GeSSe in #156, -0.5% uniaxial strain parallel to [0001] by r2SCAN+D3(BJ) => lattice constant a 3.503 Å, lattice constant c 5.964 Å, density 4.813 g/cm³, mean distance to the nearest neighbour 2.466 Å, shortest distance from Se to its first shell of neighbours 2.517 Å, longest distance from Se to its first shell of neighbours 2.517 Å [measured: unstrained GeSSe (α): density 4 g/cm³]
LiAg7 in #225, using the LiPt7 cell parameters by DFT-PBEsol => electron-phonon coupling constant λ 0.117, electrons' mean free path at 300 K 44.37 nm
Na3As-type Rb3Sb by DFT-PBEsol => bulk modulus 11 GPa
ZrNbN in #156, using the ZrWN cell parameters by DFT (r2SCAN) => density of states within about 0.2 eV of the Fermi level 0.259 states/eV per atom, mean Fermi velocity 4.227 10⁵ m/s, Drude plasma energy (mean over directions) 3.288 eV, Drude plasma energy (in the basal plane) 3.088 eV, Drude plasma energy (along c) 3.655 eV, resistivity times mean free path, ρλ (mean over directions) 24.02 10⁻¹⁶ Ω m²
RhCu in #59 by DFT-PBEsol => density of states within about 0.2 eV of the Fermi level 1.317 states/eV per atom, mean Fermi velocity 2.411 10⁵ m/s, Drude plasma energy (mean over directions) 5.076 eV, resistivity times mean free path, ρλ (mean over directions) 6.544 10⁻¹⁶ Ω m²
LiAg in #129, superlattice, 4/4 stacking by DFT (r2SCAN) => density of states within about 0.4 eV of the Fermi level 0.328 states/eV per atom
zinc-blende AlP in #216, under biaxial strain of +1% in the (001) plane, other dimensions fixed by DFT-PBEsol => hole mass (harmonic mean over directions) 0.338 m_e, energy relative to the unstrained cell 2.333 meV/atom, mean in-plane stress, positive in tension 1.865 GPa
AlNbO4 in C2/c by DFT-PBEsol => shear modulus (Hill average) 98.63 GPa, Young's modulus (Hill average) 259.3 GPa, Poisson's ratio (Hill average) 0.314, longitudinal speed of sound in a polycrystal 8.197 km/s, transverse speed of sound in a polycrystal 4.266 km/s